Simulation summary

Calculations on the decomposition of surface-bound HCOOH to surface-bound CHOH and O on Mo(110) with 8.9 coadsorbed Cl atoms per nm² (supercell area of 1.12 nm²) with optB88-vdW//rev-vdW-DF2 (remark: the same calculation in rev-vdW-DF2 missed its lab check on clean surfaces' barriers; the layer rearranges into a higher form than its reference, and a lower one may exist; any barrier to entering the layer is left out) yield an apparent activation barrier, referenced to the gas-phase reactant of 0.29 eV.

With scalar-relativistic r2SCAN, we obtain for an isolated Ag⁰–Ba⁰ atom pair (lowest-lying state found, unrestricted orbitals) a twice the total spin projection (2S_z) at 1.5 Å of 1, a twice the total spin projection (2S_z) at 1.6 Å of 1, a twice the total spin projection (2S_z) at 1.8 Å of 1, a twice the total spin projection (2S_z) at 2 Å of 1, a twice the total spin projection (2S_z) at 2.2 Å of 1 and a twice the total spin projection (2S_z) at 2.4 Å of 1.

Calculations on intact adsorbed AlCl3 on low-cristobalite SiO2 (101) facet terminated by single silanols at 4.9/nm² (surface coverage 0.61 nm⁻²) with r2SCAN on r2SCAN+rVV10 geometries yield an adsorbate-induced vacuum level shift relative to the adsorbate-free surface of 0.54 eV.

Calculations on the gas-phase dissociative ionization e⁻ + HfF4(NMe3) → HfF4⁺ + NMe3 + 2 e⁻ with ωB97M-V//ωB97X-D3(BJ) (remark: not checked against measurements) yield a reaction threshold energy from thermochemistry at 0 K of 15.28 eV.

With rev-vdW-DF2, we obtain for S substituting for one Nb atom at a depth of 4.6 Å in Nb(110) a height of S relative to the top atomic plane of the clean surface of -4.89 Å, a shift of S from its lattice site of 0.38 Å, a nearest S–Nb separation of 2.54 Å, a QTAIM charge of S of -1.17 e and a maximal displacement magnitude among host atoms of 0.23 Å.

With r2SCAN+rVV10//rev-vdW-DF2, we obtain for breakdown of CH3C(C)CHC(C)CH3 already adsorbed on ruthenium (0001) into CH3C(C)CHCCH3* and adsorbed C (remark: not checked against measurements) a ΔrE for separately adsorbed species of 0.39 eV.

With HSE06-D3(BJ)//r2SCAN+rVV10 with a ωB97M-V cluster correction, we obtain for the etch step (*Si)(*SiH)2SiH + HCl(g) → (*Si)(*SiH)2SiCl + H2(g) (HCl replacing H) on Si(110), with one H on each top Si atom (1.25 nm² cell) (remark: r2SCAN+rVV10 missed its lab check on barriers) an activation barrier relative to the adsorbed reactants of 1.55 eV, a TS energy relative to isolated reactants of 1.42 eV and an energy barrier for the back reaction from the adsorbed product complex of 1.53 eV.

Calculations on interstitial Re in Al6Re [Cmcm] (Re-Al dumbbell on Al's site, oriented about ⟨-112⟩) with DFT-r2SCAN yield a relaxation volume V_rel calculated with a supercell of 112 lattice sites of 10.4 Å^3.

With ωB97X-D3(BJ), we obtain for gaseous Y(NH2)3⁻ (doublet, anion of: triamidoyttrium) a zero-point energy of 1.900 eV.

With r2SCAN ΔSCF, we obtain for an In atom (neighbours O at 2.07, 2.10, 2.12, 2.21, 2.30 and 2.33 Å; nearest metal Zn at 2.97 Å) in amorphous phase of In-Ga-Zn-O with 1:1:4 cation stoichiometry (melt-quench model no. 4, without defects) (remark: not checked against measurements; a learned potential made the glass) an In 3d XPS binding energy shift vs. the mean over In atoms in the defect-free film of -0.05 eV.

With r2SCAN+rVV10, we obtain for the reaction Ru(tmm)(CO)3 → Ru(tmm)(CO)2* + CO (Ru(tmm)(CO)3 = tricarbonyl(trimethylenemethane)ruthenium) at a full inhibitor layer of aniline (bound by aniline + OH* → C6H6N* + H2O; 2.7 per nm²), less one molecule per cell, on amorphous TiO2 with 4.1 OH per nm² (1.46 nm² cell) (remark: an unconfirmed saddle; one patch of a glass that a learned potential made) a Bader atomic charge of the O atom taking part in the reaction, at the transition state of -1.08 e, a Bader atomic charge of the Ru atom taking part in the reaction, at the transition state of 0.89 e and a Bader atomic charge of the C atom taking part in the reaction, at the transition state of 1.11 e.

Calculations on electron-impact ion-pair formation from gas-phase GeH2(NH3) giving GeH(NH3)⁺ and H⁻ with CCSD(T)//ωB97X-D3(BJ) (remark: not checked against measurements) yield a reaction threshold energy from thermochemistry at 0 K of 8.63 eV.

Calculations on Ru on Ta's site in TaC [Fm-3m] with DFT-r2SCAN yield a partial charge on ruthenium from Bader analysis of 0.72 e, a magnetic moment on the Ru atom of 0.0 μB, a relaxation volume of -1.4 Å^3 and a shortest Ru-C interatomic distance of 2.24 Å.

With PBEsol + Boltzmann transport with a constant relaxation time, we obtain for Zr2Ni7 [C2/m] (r2SCAN structure, axes a < c < b) (remark: the same calculation in r2SCAN missed its lab check on Hall coefficients for a constant mean free path) a direction-averaged ordinary low-field Hall coefficient RH at 295 K (negative for electrons) of 2.36 ×10⁻¹⁰ m³/C.

Calculations on one Cu atom on unsupported 1H-MoS2 monolayer at 6% biaxial tensile strain with a closest pair of S vacancies split between the two faces with r2SCAN+rVV10 (remark: not checked against measurements; leaving the opening costs more; this method shows no barrier at that structure) yield a cross-layer diffusion barrier starting at the landing site of -0.03 eV.

With DFT-r2SCAN, we obtain for S on the Al site at the coincidence interface between Al3Sc(111) and Ta-terminated TaN(0001) in the WC structure (optimal segregation site, A = 0.87 nm² per solute, coincidence lattice of 1:4 surface meshes, azimuthal rotation 0°, TaN strained by -1.6% and -1.6%) (remark: an idealized interface, with no sites tried inside the TaN) a shortest S-Sc distance from the solute of 2.67 Å, a shortest S-Al distance from the solute of 2.92 Å, a Bader charge of the S solute of -1.42 e and an atomic volume of the S solute (Voronoi) of 17.5 Å^3.